Q: What does DFT (r2SCAN) give for Cd3BeS4 (I-42m)?
A: The bulk modulus is 68 GPa.

Task: estimate the DFT (r2SCAN) result for ZrCu2P2 (Cmcm, no. 63).
Answer: occupation n_4d per Zr atom 3.2, zirconium 4d band centre (filled states only, Fermi level at zero) -3.65 eV, occupation n_3d per Cu atom 9.7, copper 3d band centre (filled states only, Fermi level at zero) -3.39 eV, occupation n_3p per P atom 3.7 and phosphorus 3p band centre (filled states only, Fermi level at zero) -4.60 eV